| formula | space group | system | theory | remark | formation energy above that of the most favorable H site, at the V-rich extreme where the formation energy of a native defect falls to zero [eV] | formation energy above that of the most favorable H site, at the Si-rich extreme where the formation energy of a native defect falls to zero [eV] | formation energy relative to the most stable H site, at the midpoint of the chemical potential range [eV] |
|---|---|---|---|---|---|---|---|
| vanadium silicide (VSi<sub>2</sub>) | P6<sub>2</sub>22, no. 180 | hydrogen in an interstitial position neighboring a vacancy on the vanadium sublattice | DFT (r2SCAN) | not checked against measurements | 3.05 | 0.00 | 1.29 |